Crystal	Case	Functional	Remark	ΔE_mix vs. isostructural 2D HfSSe and 2D ReSSe [meV atom⁻¹]
Hf2ReS3Se3	2D sheet	WC	doubtful: it includes the strain energy of another functional's geometry	-35.89